Simulation summary

the aqueous cleavage of the Si-N bond of Si(NH2)3-NHSiH3 (a cluster model of silicon nitride) by HF with H3PO4, 3 further explicit waters, etchant at 1 mol/L, its parts already together, an alternative to the lowest path found, associative path; r2SCAN-D4/SMD//B3LYP-D4 (remark: this method missed its lab check; the vibrations don't confirm a saddle; ωB97M-V's Si-N barriers are far below those from measured etch rates); Gibbs energy of activation at 25 °C taken as the largest increase from the reactants or any preceding minimum 43.1 kJ/mol
InAl3P4 (space group P-43m), interstitial Mo, an ordered alloy; HSE06 (remark: a lower state may be missing; less sure for a partly filled d or f shell; a charge may not be stable; the host's gap may be too narrow; this method missed its lab check); (3+/2+) charge transition level above the VBM 0.04 eV; (3+/2+) charge transition level below the CBM 2.36 eV
Pt(111) (clean), band of the symmetric Ru-O stretch of O bonded to Pt and Ru (one mode per cell) at the reacting site after the step RuO4 → RuO3* + O*, 1.1 nm² cell; PBEsol (remark: such values missed their lab check in r2SCAN+rVV10; the product may have lower forms); vibrational frequency in the harmonic approximation 742 cm-1
film of HfO$_{2}$ on SiO$_{2}$-covered Si(110), O vacancy (charge +1; spin moment 1 μB; 4.8 Å into the amorphous HfO2 from the SiO2/HfO2 interface nearest the channel's upper face; nearest its centre are Hf at 2.0 Å, Hf at 2.2 Å and O at 2.3 Å) in a stack; PBEsol on HSE06 geometries (remark: atoms' shifts narrowly missed their lab check; one small model of the interface); Hf 4f ΔBE due to the defect (initial state, single atom, r = 3.4 Å from the defect centre) 0.05 eV; O 1s ΔBE due to the defect (initial state, single atom, r = 3.4 Å from the defect centre) -0.56 eV; O 1s ΔBE due to the defect (initial state, single atom, r = 3.5 Å from the defect centre) 0.26 eV; O 1s ΔBE due to the defect (initial state, single atom, r = 3.7 Å from the defect centre) -0.34 eV
amorphous Ta3N5, one H2 molecule, at one cell's lowest site, centred 2.58 Å from the nearest atom of the undisturbed glass, closest contact H to N 2.45 Å; r2SCAN on r2SCAN+rVV10 geometries (remark: not checked against measurements; a learned potential made the glass; for the intact gas, which may also react with the glass); E$_{sol}$ (vs. free gas, < 0 if bound) 0.27 eV
wurtzite AlN with Zn on 16.7% of the cation sites and Si on 16.7% of the cation sites, (0001) film at -3% biaxial strain, one quasi-random Al32Zn8Si8N48 cell, lowest unconstrained path found for polarization reversal in 48 formula units; HSE06 on r2SCAN+rVV10 geometries; calculated band gap (at the transition state) 3.80 eV
rutile TiO2 (space group P42/mnm), Mo on Ti's site, charge -1, spin 3/2, about D2h symmetry; DD-PBE0 on HSE06 geometries; total spin population on the Mo atoms 2.05 electrons; total spin population on the O atoms 0.37 electrons; total spin population on the Ti atoms 0.58 electrons
amorphous hydrogenated silicon-rich nitride (SiN:H) with 13 atomic percent hydrogen (simulation cell Si$_{52}$N$_{56}$H$_{16}$), reaction Si-H + NH3 → Si-NH2 + H2 of one molecule with one Si-H bond, lowest found in a search over such bonds; rev-vdW-DF2 on r2SCAN+rVV10 geometries (remark: the same calculation in r2SCAN+rVV10 missed its lab check on reaction energies; the glass is a bond-switching model); final-state energy relative to the free reactant molecule and pristine glass (by-product in the gas phase, negative if exoergic) -0.81 eV
substitutional Cu on Ta sites at the (10-12) twin boundary of WC-type TaN, substituting on the most compressed Ta site, one solute atom per 0.69 nm²; r2SCAN (remark: not checked against measurements); impurity segregation energy with respect to a substitutional lattice site in bulk TaN (negative if bound) -0.11 eV
AlN, zinc-vacancy pair ($\mathrm{Zn_{Al}}$–$\mathrm{V_{N}}$), charge +1, spin 1/2, about Cs symmetry, nucleus: Al with 4 N at 1.84 to 1.90 Å, 3.14 Å from the atom with the most spin; r2SCAN on HSE06 geometries; ²⁷Al quadrupolar coupling constant -3.68 MHz; atomic spin population (Voronoi partitioning) 0.001 electrons
reaction MoO2(acac)2* → MoO2(acac)* + acac* on Mo(110) precovered with 1.7 acac per nm², 1.75 nm² cell, acac: acetylacetonate; r2SCAN+rVV10//rev-vdW-DF2 (remark: the same calculation in rev-vdW-DF2 missed its lab check on clean surfaces' barriers; the layer rearranges into a higher form than its reference, and a lower one may exist; the search may have missed a lower arrangement of the layer); energy barrier for the surface reaction from the adsorbed initial state 1.26 eV; TS energy vs. gas-phase reactant -4.91 eV; ΔE$_{TS}$ relative to the clean surface (gas-phase reference for both) 1.66 eV
W(110) (clean surface), C atom (in C8H24N4Ta; bonded to 3 H and N; C-N 1.46 Å) of reacted Ta(NMe2)5 (split into C8H24N4Ta (on W) and C2H6N (on W)), coverage 0.88 per nm²; PBEsol ΔSCF on r2SCAN+rVV10 geometries (remark: not checked against measurements; other products may be lower); C 1s XPS chemical shift vs. C bonded to 3 H and N in gas-phase Ta[N(CH3)2]5 (adsorbate-free surface work function added) -0.24 eV
(Zn, Mo):ZrO$_{2}$, antipolar orthorhombic Pbca, Zn/(all cations) = 3.12%, Mo/(all cations) = 3.12%, stress-free, one quasi-random Zr30ZnMoO64 cell; r2SCAN+rVV10; effective coordination number around O 3.4; mean O bond length 2.134 Å
gaseous [CuI]2, name: copper monoiodide dimer; binary-encounter-Bethe (BEB) theory on G0W0 levels//ωB97X-D3(BJ) (remark: not checked against measurements); Maxwellian electron-impact ionization rate coefficient at T$_{e}$ = 2 eV 6.8e-16 m³/s; Maxwellian electron-impact ionization rate coefficient at T$_{e}$ = 3 eV 4.7e-15 m³/s; Maxwellian electron-impact ionization rate coefficient at T$_{e}$ = 5 eV 2.6e-14 m³/s; Maxwellian electron-impact ionization rate coefficient at T$_{e}$ = 10 eV 1.2e-13 m³/s
P_Si associated with H near the HfO$_{2}$/SiO$_{2}$/Si$_{0.75}$Ge$_{0.25}$(001) interface, Si$_{0.75}$Ge$_{0.25}$ strained to Si, 7.3 Å into the Si0.75Ge0.25 from interface 1, the upper (001) face of Si0.75Ge0.25 against SiO2; r2SCAN (remark: one site in one model; the passivant doesn't stay bonded at the defect; its depth differs with its charge; this method missed its lab check); Si–H bond length in charge state 0 1.586 Å; harmonic wavenumber of the Si-H stretching vibration for charge state 0 1534 cm-1; anharmonically corrected Si-H stretching frequency, q = 0 1408 cm-1; harmonic Si-D stretch wavenumber at charge state 0 1104 cm-1; anharmonic stretch wavenumber of the Si-D bond, charge 0 1038 cm-1
gaseous MoBr(CO), name: bromo(carbonyl)molybdenum; binary-encounter-Bethe (BEB) theory on G0W0 levels//ωB97X-D3(BJ) (remark: not checked against measurements); total ionisation cross section σ$_{ion}$ for 10 eV electrons 0.396 Å²; total ionisation cross section σ$_{ion}$ for 12 eV electrons 1.74 Å²; total ionisation cross section σ$_{ion}$ for 15 eV electrons 3.92 Å²; total ionisation cross section σ$_{ion}$ for 20 eV electrons 6.85 Å²; total ionisation cross section σ$_{ion}$ for 30 eV electrons 10.6 Å²; total ionisation cross section σ$_{ion}$ for 50 eV electrons 13.2 Å²
freestanding (111)-oriented ZrO$_{2}$ thin film 6 cation layers thick, cut from the ferroelectric orthorhombic Pca2_1 phase, polar axis c, 1×2 cell, with 2 × (OH⁻ added on the positive face and H⁺ added on the negative face), doped with 1 Si for Zr per 92 Å² cell, dopants in the middle layers; r2SCAN+rVV10 (remark: not checked against measurements); mean CN_eff(Si) 4.3; mean silicon bond length ⟨d⟩ 1.736 Å; mean Bader charge q$_{B}$ of silicon 3.18 e; bond-vector change averaged over bonds far from the dopants 0.05 Å
complex of Zr_Mo and a nearby H adatom in unsupported monolayer 2H-MoTe$_{2}$; HSE06 (remark: the same atoms are lower as another defect; the spin is unsure; such sites, shapes and spins missed their lab check); net spin polarization N_↑ − N_↓ in the +1 charge state 2 Bohr magnetons
the reaction Ir(acac)(CO)2* + O* → Ir(CH3C(O)CC(CH3)O)(CO)2* + OH* on Ir(111) precovered with 7.4 O per nm², 1.61 nm² cell, acac: acetylacetonate; harmonic transition-state theory on rev-vdW-DF2 (remark: this method missed its lab check on clean surfaces' barriers; the barrier may be far too high, as the path may not begin at the reactant's lowest pose; may be too fast, as any rise to the separated fragments isn't counted); log10 k$_{fwd}$ (s⁻¹ per site, unit coverages) at 200 °C -8.7; log10 k$_{fwd}$ (s⁻¹ per site, unit coverages) at 300 °C -5.2; log10 k$_{fwd}$ (s⁻¹ per site, unit coverages) at 400 °C -2.7
interstitial H near the interface of amorphous Al2O3 on ZnO(11-20), 1.8 Å into the amorphous Al2O3 from interface 1, bonded to 1 O at charge +1, bonded to 1 Al at charge -1; TASK (remark: one site in one model; shallow levels aren't counted); charge state stable throughout the band gap of ZnO 1 e
InAs, zinc interstitial, charge +2, no free-carrier scattering, 1e20 defects/cm³, 300 K, relaxation-time approximation; HSE06 (partly with r2SCAN force constants) + T-matrix and Boltzmann transport (remark: the same calculation in r2SCAN missed its lab check on dopants that give free carriers; the defect's scattering is probably a little low); phonon frequency at 50% cumulative lattice thermal conductivity 0.93 THz; phonon mean free path Λ corresponding to a normalized cumulative thermal conductivity of 50% 510 nm
bilayer of α-In2Se3-type Al2Se3 (fourfold side up) on α-In2Se3-type Al2Se3 (fourfold side down) in AbBcA CaBbC stacking, sites lettered from the bottom, anions in capitals; rev-vdW-DF2 with spin-orbit coupling (remark: not checked against measurements); E$_{VBM}$(Γ) − E$_{vac}$ (top side) -4.797 eV; VBM weight on layer 1 from the bottom 50 %; VBM weight on layer 2 from the bottom 50 %; conduction band minimum at M relative to the top vacuum level -3.310 eV; contribution of layer 1 from the bottom to the conduction band minimum 50 %; contribution of layer 2 from the bottom to the conduction band minimum 50 %
a shorted capacitor of polar (Pca21) Hf0.5Zr0.5O2 (001) between Ti-ended TiN(111) electrodes, 8 cation planes thick, ordered alloy, rock-salt TiN strained to fit the film, abrupt single-domain model, polarization counted from cubic fluorite, polarized from bottom to top, with one added O atom in the bottom electrode, one per 79 Å², neutral cell, planes counted from the interface that the polarization points away from; r2SCAN+rVV10 (remark: not checked against measurements; an electrode reconstructed; the defect may be spread over several sites; the film became distorted at an interface); mean Bader charge per cation in cation plane 1 2.27 e; mean Bader charge per cation in cation plane 2 2.67 e; mean Bader charge per cation in cation plane 3 2.67 e; mean Bader charge per cation in cation plane 4 2.67 e; mean Bader charge per cation in cation plane 5 2.67 e; mean Bader charge per cation in cation plane 6 2.64 e
reaction Ru(acac)3* → Ru(CH$_{3}$C(O)CHC(CH$_{2}$)O)(acac)2* + H* on Ru(10-15) precovered with 10.6 B per nm², 1.69 nm² cell, acac: acetylacetonate; optB88-vdW//rev-vdW-DF2 (remark: the same calculation in rev-vdW-DF2 missed its lab check on clean surfaces' barriers; the surface itself rearranges; the search may have missed a lower arrangement of the layer); TS energy vs. gas-phase reactant -2.66 eV